DFT results

At the revPBE level, BaSrZr2S6 (space group P-6m2) shows a volume per atom of 26.1 A^3/atom.

According to SevenNet-l3i5 (machine-learned potential), CoAgCuPd (space group P3m1, trigonal) (biaxially strained by +2.4% in the (0001) plane) has a volume per atom of 16.0 A^3/atom.